With DFT-HSE06, we obtain for a N atom occupying an O lattice site neighboring a H interstitial in cubic diindium trioxide (charge +1, spin 1/2, about C1 symmetry, nucleus: In with 5 O at 2.09 to 2.20 Å and 1 N at 2.55 Å, 2.55 Å from the atom with the most spin) (remark: this charge is never the stable one) an e²Qq/h of ¹¹⁵In of -105 MHz, a η of 0.75, a Voronoi atomic spin population ρ of 0.013 electrons, a s-projected spin magnetization within the atom's PAW sphere of -0.007 electrons, a N_p↑ − N_p↓ in the atom's PAW sphere of 0.001 electrons and a N_d↑ − N_d↓ in the atom's PAW sphere of 0.011 electrons.
Calculations on a Ga antisite on the Zn site neighboring a Zn vacancy in indium gallium zinc oxide (InGaZnO4) (P2/m, No. 10) (Ga and Zn ordered in rows, charge 0, spin 1/2, about Cs symmetry, nucleus: In with 6 O at 2.13 to 2.24 Å, 2.22 Å from the atom with the most spin, mean of 2 alike) with PBEsol on HSE06 geometries (remark: this charge is never the stable one) yield an e²Qq/h of ¹¹⁵In of 187 MHz and a Voronoi atomic spin population ρ of -0.004 electrons.